We ran rev-vdW-DF2 on r2SCAN+rVV10 geometries on one He atom in Al3O3N with an amorphous structure (diffusion bottleneck of a single cell, in an Al4N1O3 ring, centered 0.97 Å from the closest atom of the guest-free glass, closest contact d(He–O) = 1.87 Å) (remark: not checked against measurements; a learned potential made the glass; bonds of the glass change) and found that its activation energy of permeability (peak of the lowest-barrier path across the glass, gas-phase reference) is 2.28 eV and its ETS − E_min for diffusion (TS: highest point of the easiest path through the glass, min: lowest-energy site) is 1.88 eV.
We ran PBEsol on a magnesium-on-ruthenium substitution (Mg_Ru) in cubic ruthenium aluminide (Pm-3m) (remark: not checked against measurements) and found that its relative formation energy of Mg (most stable site = 0) under extreme Ru-rich conditions, at which a native defect forms at no energy cost is 1.07 eV, its relative formation energy of Mg (most stable site = 0) under extreme Al-rich conditions, at which a native defect forms at no energy cost is 0.00 eV and its relative formation energy of Mg (most stable site = 0) at chemical potentials midway between the two limits is 0.00 eV.
When an O atom (bonded to 3 Ge of the surface) of reacted O2 (split into 2 × O (on Ge)) on bare (100)-oriented germanium surface with asymmetric dimers in a primitive (2×2) pattern (coverage = 0.78/nm2) is calculated with r2SCAN+rVV10 (remark: other products may be lower), the minimum O–Ge bond distance to the substrate is 1.86 angstrom, the d_max(O–Ge) to the surface is 1.97 angstrom and the height relative to the topmost heavy atom of the surface before adsorption is -2.2 angstrom.
We ran r2SCAN on a Ga atom (bonded to 4 O; 2.42 Å from the defect) at interstitial H (charge -1; as a hydroxyl; nearest metals Ga at 2.4 Å, Zn at 2.5 Å, In at 3.1 Å, Ga at 3.4 Å and Zn at 3.6 Å) in low-density a-InGaZnO4 model with ρ = 5.53 g·cm⁻³ (remark: not checked against measurements; a learned potential made the glass; metals trap two of the electrons, and in HSE06 such forms are almost never as stable as charge +1; includes a lasting rearrangement of the glass; without the cell's charged background, about 0.2 eV higher per unit of positive charge; with the core hole its sign may differ) and found that its initial-state Ga 1s binding energy relative to the average for gallium in the defect-free film is 0.28 eV and its initial-state chemical shift of the Ga 1s XPS binding energy from the same atom's defect-free value is 0.35 eV.
When INT2 for Si–O bond cleavage in Si(OSiH3)3-OH (SiO2 cluster model) by aqueous HF2⁻ (3 further explicit waters, etchant at 1 mol/L, associative path; at this point: adduct) is calculated with B3LYP-D4/C-PCM, the r(Si–O_leaving) is 1.808 angstrom, the new Si–F bond length is 1.749 angstrom and the new bond–leaving group bond angle is 178 degrees.
We ran ωB97M-V//ωB97X-D3(BJ) on the gas-phase dissociation SnCl3I⁺ → SnCl3⁺ + I (remark: not checked against measurements) and found that its dissociation energy D_0 is 1.17 eV.
When hydrogen in an interstitial position (H_i) in aluminum antimonide is calculated with HSE06, the q_max (stable charge states) is 1 e and the lower end of the stable charge-state range is -1 e.
When the formation of the SnI3⁺/Cl⁻ ion pair in electron collisions with free SnClI3 molecules is calculated with CCSD(T)//ωB97X-D3(BJ) (remark: not checked against measurements), the reaction threshold energy from thermochemistry at 0 K is 7.52 eV.
We ran HSE06-D3(BJ)//r2SCAN+rVV10 on the reaction Si3H8(g) → Si2H5* + SiH3* (dissociative adsorption) at the two atoms of one dimer (bare Si and bare Si) on otherwise hydrogen-covered silicon (001)-(2×1) surface (A = 2.36 nm² per surface cell) (remark: r2SCAN+rVV10 missed its lab check on barriers; a lower path may exist) and found that its activation energy from the adsorbed state is 0.70 eV, its ΔE‡ measured from the infinitely separated reactants is -0.19 eV, its reverse barrier is 2.85 eV and its energetic span of the reaction path (largest rise from any state to a later one) is 0.70 eV.
When CH2CCHC(CH2)OH* → CH2CCHC(CH2)O* + H* on the Sc/Si-terminated ScSi(010) surface (lattice constants c < a < b) is calculated with RPBE//rev-vdW-DF2, the activation energy from the adsorbed reactant is 0.51 eV and the apparent activation energy relative to the gas-phase reactant is -1.19 eV.
We ran a collision-limit estimate on ωB97M-V//PBE0-D3(BJ) with Lindemann falloff on the gas-phase reaction Mo((CH3)3CN)2(N(CH3)2)2 → Mo((CH3)3CN)(N(CH3)2)2 + (CH3)3CN (remark: not checked against measurements; a ground state's spin is unsure; a species has a lower, rearranged form; the products need a change of spin) and found that its log10 of the upper-bound rate coefficient in s⁻¹ (300 °C, 100 Pa N2 buffer gas) is -21.1.
When the reaction N-H* + MoOF4 → N-MoOF3* + HF on NH2/NH-terminated amorphous Si3N4 (4.3 NH2/nm², 4.3 NH/nm²) (A = 1.16 nm² per cell) is calculated with optB88-vdW//r2SCAN+rVV10 (remark: r2SCAN+rVV10 missed its lab check on barriers; an electron probably moves on adsorption; its edge-sharing tetrahedra may be unusually reactive; one patch of a glass that a learned potential made; the slab has a lower form), the activation barrier from the adsorbed state is 0.79 eV.
When gaseous Cr(acac)⁻ (septet, anion of: (acetylacetonato)chromium) is calculated with B2GP-PLYP-D3(BJ)//ωB97X-D3(BJ) (remark: the triplet is spin-contaminated, so the true gap may differ much), the electronic energy of the triplet relative to the septet is 0.33 eV.
We ran r2SCAN on a Ga atom (bonded to 4 O at 1.80 to 1.92 Å) in amorphous In-Ga-Zn oxide (In:Ga:Zn = 2:2:1) (defect-free, quenched sample 3) (remark: such values missed their lab check; a learned potential made the glass) and found that its ⁷¹Ga quadrupole coupling C_Q (eQV_zz/h) is 20.4 MHz and its quadrupolar asymmetry is 0.66.
We ran DD-RSH-CAM on Br on N's site in wurtzite GaN (P63mc) and found that its shortest Br–Ga bond length, q = +2 is 2.40 angstrom and its off-center displacement of Br (charge state +2) is 0.10 angstrom.
We ran rev-vdW-DF2//r2SCAN+rVV10 on pyridine adsorbed on clean W(110) (A = 1.13 nm² per cell) (remark: this method missed its lab check on desorption) and found that its adsorption energy for molecular (undissociated) adsorption, negative if favourable is -2.88 eV.
When OH adsorbed on Mo(110), with half a layer of O in threefold hollows (2×1) (coverage 0.89 per nm², intact) is calculated with r2SCAN+rVV10, the length of the shortest adsorbate-to-surface O-Mo bond is 2.10 angstrom and the largest change in O-H bond length on adsorption is -0.005 angstrom.
When gaseous MoCl4I⁺ (singlet, cation of: tetrachloroiodomolybdenum) is calculated with ωB97M-V//ωB97X-D3(BJ) (remark: a ground state's spin is unsure), the electronic energy of the triplet state with respect to the singlet state is 0.00 eV.
We ran transition-state theory on r2SCAN+rVV10 on a single Cu adatom on Cu(110) at +3% biaxial strain (remark: not checked against measurements; the prefactor is assumed, and may be tenfold off) and found that its adatom-surface atom exchange rate per path at 25 °C is 410000 s⁻¹, its adatom-surface atom exchange rate per path at 100 °C is 9.3e+06 s⁻¹, its adatom-surface atom exchange rate per path at 250 °C is 3.2e+08 s⁻¹ and its adatom-surface atom exchange rate per path at 400 °C is 2.3e+09 s⁻¹.
When interstitial Ru in amorphous Zn2SiO4 (net charge 0, mean of per-cell minimum-energy sites) is calculated with r2SCAN (remark: not checked against measurements; a learned potential made the glass), the E_sol (ref. bulk Ru) is 3.02 eV and the solution energy with a gas-phase Ru atom as reference is -3.25 eV.
When the dissociative (e,2e) reaction of gas-phase NF2Cl leading to neutral NF2 and the Cl⁺ ion is calculated with CCSD(T)//ωB97X-D3(BJ) (remark: not checked against measurements), the reaction threshold energy from thermochemistry at 0 K is 14.37 eV.
We ran binary-encounter-Bethe (BEB) theory on Hartree-Fock orbitals with an ωB97M-V threshold on gaseous Ni(C2H4)(CO)3 (name: tricarbonyl(ethylene)nickel) (remark: not checked against measurements; its ionization threshold is unsure; Hartree-Fock's electronic state may differ from DFT's) and found that its maximum total electron ionization cross section σ_max is 15.2 Å² and its electron ionization (EI) cross-section peak energy is 102 eV.
We ran HSE06 on ZrO2 (polar orthorhombic Pca2₁) doped with La on 12.5% of the cation sublattice and charge-balanced by vacancies on 3.12% of O sites (σ = 0, Zr28La4O62 SQS (one configuration), monodomain, direction 1 = longest axis, direction 3 = +P defined from the fluorite structure) (remark: not checked against measurements; the polar phase is strongly distorted) and found that its 31 component of the piezoelectric stress tensor e is -0.70 C/m2, its 32 component of the piezoelectric stress tensor e is -0.79 C/m2, its 15 component of the piezoelectric stress tensor e is 0.01 C/m2 and its 24 component of the piezoelectric stress tensor e is 0.64 C/m2.
We ran r2SCAN on an O atom (neighbours Zn at 1.97 Å (which has 3 O), Ga at 1.97 Å (5 O), Zn at 2.03 Å (4 O), In at 2.19 Å (6 O); 2.66 Å from the defect) at an O vacancy holding one H (charge -1; as H on metal; the missing O was bonded to 1 Ga and 2 Zn; nearest metals Zn at 1.6 Å, Zn at 1.7 Å, Zn at 2.1 Å, Zn at 2.2 Å and Zn at 3.3 Å) in amorphous In-Ga-Zn oxide (In:Ga:Zn = 1:1:4) (remark: such values missed their lab check; a learned potential made the glass; it may ionize in a larger cell; metals trap two of the electrons, and in HSE06 such forms are almost never as stable as charge +1; includes a lasting rearrangement of the glass) and found that its nuclear quadrupole coupling constant C_Q of ¹⁷O is -2.52 MHz and its quadrupolar asymmetry is 0.38.